clean copper (111) surface, reaction Hf(NEtMe)4 → C12H31HfN4* + H* (by C-H scission; Hf(NEtMe)4 = tetrakis(ethylmethylamido)hafnium) at a full inhibitor layer of butanethiol (bound by BuSH → C4H9S* + ½ H2; 6.1 per nm²), 1.48 nm² supercell, gas pressure 10 Pa by transition-state theory on optB88-vdW//r2SCAN+rVV10 (remark: not checked against measurements; a surface atom is drawn up, over an unknown barrier; from a constrained structure, not a true saddle; with estimated vibrations) => E_a(from adsorbed state, 250 °C) in the Arrhenius rate law 2.96 eV, log10 of the first-order rate constant for reaction of the adsorbed species, in s⁻¹, at 250 °C -16.1, base-10 logarithm of the reactive sticking coefficient, 250 °C -29.5
amorphous SiO2 with 4.1 OH/nm², reaction O-H* + Ru(tmm)(CO)3 → O-Ru(CO)3(tmm·H)* (Ru(tmm)(CO)3 = tricarbonyl(trimethylenemethane)ruthenium) at a full inhibitor layer of tris(dimethylamino)(methyl)silane (bound by SiMe(NMe2)3 + H* → SiC5H15N2* + C2H7N; 1.4 per nm²), less one molecule per cell,, 1.45 nm² supercell, gas pressure 10 Pa by transition-state theory on r2SCAN+rVV10 (remark: not checked against measurements; one patch of a glass that a learned potential made; the slab has a lower form; with estimated vibrations) => E_a(from adsorbed state, 250 °C) in the Arrhenius rate law 1.00 eV, log10 of the prefactor of the reaction from the adsorbed state in s⁻¹ at 250 °C 12.3, log10 of the first-order rate constant for reaction of the adsorbed species, in s⁻¹, at 250 °C 2.7, log10 k_r (reverse reaction, k_r in s⁻¹) at 250 °C -0.7, lg(r_f / s⁻¹) per site, reverse reaction excluded, T = 250 °C -4.0
amorphous Al2O3 with 7.2 OH/nm², reaction MoCl5 → MoCl4* + Cl* at a full inhibitor layer of benzotriazole (bound by benzotriazole + OH* → C6H4N3* + H2O; 3.6 per nm²), less one molecule per cell,, 1.11 nm² supercell, gas pressure 10 Pa by transition-state theory on HSE06-D3(BJ)//r2SCAN+rVV10 (remark: not checked against measurements; an unconfirmed saddle; one patch of a glass that a learned potential made; the slab has a lower form; with estimated vibrations) => E_a(from adsorbed state, 400 °C) in the Arrhenius rate law 0.93 eV, log10 of the first-order rate constant for reaction of the adsorbed species, in s⁻¹, at 400 °C 6.3, lg(r_f / s⁻¹) per site, reverse reaction excluded, T = 400 °C 2.6
amorphous HfO2 with 6.7 OH/nm², reaction O-H* + Hf(NMe2)4 → O-Hf(NMe2)3* + HNMe2 (Hf(NMe2)4 = tetrakis(dimethylamido)hafnium), 1.19 nm² supercell, gas pressure 10 Pa by transition-state theory on ωB97M-V//r2SCAN+rVV10 (remark: r2SCAN+rVV10 missed its lab check on sticking probabilities; a lower path may exist; includes a rearrangement of the surface; one patch of a glass that a learned potential made; with estimated vibrations) => E_a(from adsorbed state, 250 °C) in the Arrhenius rate law 0.18 eV, log10 of the first-order rate constant for reaction of the adsorbed species, in s⁻¹, at 250 °C 10.3